Simulation summary

| compound | space group | system | method | remark | result |
|---|---|---|---|---|---|
| electron-induced heterolytic cleavage SiOFBr → SiOBr⁺ + F⁻ in the gas phase | - | - | PBE0-D3(BJ)//ωB97X-D3(BJ) | not checked against measurements | thermochemical threshold energy at 0 K 11.80 eV |
| gas-phase reaction OCHCHCO → OCCHCO + H | - | - | CCSD(T)//PBE0-D3(BJ) | not checked against measurements | reaction enthalpy at 298 K 375.6 kJ/mol |
| e + BH(OH₂) → H + B(OH₂)+ + 2e (dissociative ionization, gas phase) | - | - | PBE0-D3(BJ)//ωB97X-D3(BJ) | not checked against measurements; a structure keeps a stray imaginary mode; the neutral has a lower form | thermochemical threshold energy at 0 K 9.88 eV |
| monoclinic Ga₂O₃ | - | V_Ga, charge +2, spin 3/2, on the Ga site with 4 O at a mean 1.84 Å, about C1 symmetry, nucleus: Ga with 6 O at 1.85 to 2.22 Å, part of the defect, 3.5 Å from the atom with the most spin | r²SCAN on HSE06 geometries | a lower, rearranged state exists; the state is in doubt; the ground state is unsure; the isotropic part lacks core polarization; in a test radical the isotropic part was over 25% off the all-electron value | isotropic ⁶⁹Ga hyperfine coupling a -35.3 MHz; axial ⁶⁹Ga hyperfine coupling b (A∥ = a + 2b) -0.57 MHz |
| β-Si₃N₄(0001) termination carrying 6.0 NH₂ + 6.0 NH per nm² | - | C atom (in C6H23HfN6Ti; bonded to 3 H and N; one of 6 alike) of the adsorbed product of the step Hf-N-H* + Ti(NMe2)4 → Hf-N-Ti(NMe2)3* + HNMe2 (earlier: HfCl4 binds at N-H and loses Cl as HCl, then NH3 replaces the grafted group's Cl with NH2, releasing HCl (three times)), adsorption density 0.67 nm⁻² | HSE06 ΔSCF on r²SCAN+rVV10 geometries | not checked against measurements; the product may have lower forms | core-level C 1s binding-energy shift (relative to C bonded to 3 H and N in gaseous Ti(NMe2)4) -1.91 eV |
| the asymmetric 48.9° grain boundary (1 -4 0)/(-10 -2 7) (Σ51) in CsCl-type RhAl | - | - | PBEsol + Landauer transport | the same calculation in r2SCAN missed its lab check on pure metals' clean boundaries | specific resistance 4.05 fΩ m²; mean electron reflection probability (incident from the (1 -4 0) grain) 66.0 %; mean electron reflection probability (incident from the (-10 -2 7) grain) 63.2 %; Landauer conductance per area 0.1595 ×10¹⁵ S/m² |
| H-terminated Si₀.₅Ge₀.₅(100)-(2×1) (one H per dimer atom) | - | band of the rock of CH3 bonded to Si (the highest in wavenumber of 3 such; 3 modes per cell) at the reacting site after the step Si-H* + SiMe3(NMe2) → Si-SiMe3* + HNMe2, cell area 1.2 nm² | r²SCAN+rVV10 | one random arrangement of the alloy; the product may have lower forms | harmonic wavenumber (intensity-weighted mean) 847 cm-1; harmonic wavenumber with D in place of H 709 cm-1 |
| amorphous ternary oxide containing indium and gallium in a mole ratio of 3 to 1 | - | In atom (bonded to 6 O at 2.12 to 2.61 Å), melt-quench model no. 3, without defects | HSE06 on r²SCAN geometries | such values missed their lab check, which had only other elements; a learned potential made the glass | quadrupole coupling C_Q of ¹¹⁵In 127 MHz |
| zinc-blende InP | - | O_P, charge 0, spin 1/2, about Td symmetry, nucleus: P with 4 In at 2.56 to 2.57 Å, 8.32 Å from the atom with the most spin, mean of 12 alike | r²SCAN on HSE06 geometries | - | net spin on the atom (in its Voronoi cell) 0.007 electrons |
| B4 ZnO | - | (Ga_Zn + Na_Zn) complex, in the q = 0 charge state | r2SCAN | - | Bader charge of Zn (one atom 3.6 Å from the defect's centre) 1.27 e; Bader charge of Zn (mean over 5 atoms 4.3 Å from the defect's centre) 1.27 e |
| an isolated pair of neutral As and Cd atoms | - | lowest electronic state found, relative to the separate atoms | scalar-relativistic Hartree-Fock | not checked against measurements | interaction energy (2.2 Å apart) 1.477 eV; interaction energy (2.4 Å apart) 0.598 eV; interaction energy (2.6 Å apart) 0.264 eV |
| wurtzite AlN | P63mc | vacancy of Al, in its lowest form at each charge | r2SCAN | not checked against measurements | relaxation volume (charge -2, Fermi level at the valence band top) 5.2 Å³; relaxation volume (charge -2, Fermi level at the conduction band bottom) -8.3 Å³; slope of the formation energy with tensile biaxial strain in the (001) plane (charge -2, Fermi level at the valence band top) -324 meV/%; slope of the formation energy with tensile strain under uniaxial stress along [100] (charge -2, Fermi level at the valence band top, minimum over orientations) -137 meV/%; slope of the formation energy with tensile strain under uniaxial stress along [100] (charge -2, Fermi level at the valence band top, maximum over orientations) -105 meV/% |
| gas-phase dissociation Ru(iPrCp)2 → Ru(iPrCp) + iPrCp | - | - | PBE0-D3(BJ)//ωB97X-D3(BJ) | not checked against measurements | bond dissociation energy at 0 K 5.91 eV |
| the reaction Ru(CH3C(CH)C(CH2)CH3)(CO)3* → Ru(CO)3* + CH3C(CH)C(CH2)CH3* on Ru(0001) | - | - | harmonic transition-state theory on rev-vdW-DF2 | this method missed its lab check on barriers | log10 of the forward rate constant in s⁻¹ (200 °C) 11.8; log10 of the forward rate constant in s⁻¹ (300 °C) 12.0; log10 of the forward rate constant in s⁻¹ (400 °C) 12.1; log10 of the backward rate constant in s⁻¹ (300 °C, per site at unit coverages) 7.2 |
| amorphous Al2O3 on amorphous InGaZn4O7 | - | added Si atom (bonded to 4 O at 1.63 to 1.69 Å; 2.6 Å into the amorphous InGaZn4O7 from the interface) at Si on Zn's site with added H (charge +3; 2.3 Å into the amorphous InGaZn4O7 from the interface) in a stack | r²SCAN ΔSCF on HSE06 geometries | atoms' shifts narrowly missed their lab check; one small model of the interface; includes a wider rearrangement of the stack | core-level Si 2p binding energy (from the valence band maximum of amorphous InGaZn4O7, calibrated to one measured line) 101.87 eV |
| B-doped brookite TiO₂ (2 B on Ti sites and 1 oxygen vacancy per 16 f.u.) | - | lowest in energy of the arrangements tried, cell shape and volume relaxed | r²SCAN+rVV10 | this method missed its lab check; these methods wrongly put other TiO2 phases below rutile; the brookite cell's phonons weren't tested | energy relative to the rutile phase 2.5 meV per formula unit |
| lone Ni adatom at an A-type step edge on the Ni(111) surface | - | - | transition-state theory on r²SCAN+rVV10 with RPBE's prefactor | this method missed its lab check on barriers | rate per path of hopping along the step's foot (25 °C) 20000 s⁻¹; rate per path of hopping along the step's foot (100 °C) 960000 s⁻¹; rate per path of hopping along the step's foot (250 °C) 7.8e+07 s⁻¹; rate per path of hopping along the step's foot (400 °C) 9e+08 s⁻¹ |
| gas-phase dissociative electron attachment e⁻ + Pd(allyl)(OH) → Pd(OH) + allyl⁻ | - | - | r²SCAN-D4//ωB97X-D3(BJ) | not checked against measurements | thermochemical threshold energy at 0 K 2.62 eV |
| amorphous InGaZnO_x (In/Ga/Zn molar ratio 1/3/2) | - | O atom (bonded to 1 Ga and 2 Zn; 3.56 Å from the defect) at an O vacancy holding one H (charge -1; as H on metal; the missing O was bonded to 1 In and 2 Ga; nearest metals Ga at 1.5 Å, Ga at 1.7 Å, In at 2.7 Å, Zn at 3.1 Å and In at 3.5 Å) | r2SCAN | not checked against measurements; a learned potential made the glass; metals trap two of the electrons, and in HSE06 such forms are almost never as stable as charge +1; without the cell's charged background, about 0.2 eV higher per unit of positive charge; with the core hole its sign may differ | initial-state O 1s binding-energy shift (relative to its element's mean in the defect-free film) -0.29 eV; initial-state O 1s binding-energy shift (relative to the same atom without the defect) 0.08 eV |
| CoCl2(10-14) | - | reaction CoBr* + Cl* + HBr(g) → CoBr2* + HCl(g) at a top Co atom (originally bonded to 5 Cl), 1.49 nm² cell | ωB97M-V//r²SCAN+rVV10 | not checked against measurements | reaction energy of the ligand's uptake -0.12 eV |
| the gas-phase dissociative electron attachment e⁻ + MoO(NH2) → Mo(NH2) + O⁻ | - | - | PBE0-D3(BJ)//ωB97X-D3(BJ) | not checked against measurements; a structure keeps a stray imaginary mode | thermochemical threshold energy at 0 K 4.95 eV |
| wurtzite GaN with Ca on 8.33% of the cation sites and Sn on 8.33% of the cation sites | - | stress-free, one quasi-random Ga40Ca4Sn4N48 cell, single domain | LDA | the same calculation in r2SCAN+rVV10 missed its lab check | piezoelectric constant d33 4.8 pm/V; piezoelectric constant d31 -2.3 pm/V; piezoelectric constant d15 -4.7 pm/V; piezoelectric constant d33,f of a clamped film (along c) 3.26 pm/V |
| a-InGaZnO₄ (cooling rate 270 K/ps) | - | O atom (bonded to 1 In, 1 Ga and 2 Zn at 1.88 to 2.39 Å), melt-quench model no. 5, without defects | r2SCAN | such values missed their lab check; a learned potential made the glass | quadrupole coupling C_Q of ¹⁷O -1.11 MHz; field-gradient asymmetry η 0.76 |
| CF₃CO* → CF₂CO* + F* on Ir(211) | - | - | optB88-vdW//rev-vdW-DF2 | the same calculation in rev-vdW-DF2 missed its lab check | activation barrier from the adsorbed reactant 1.12 eV |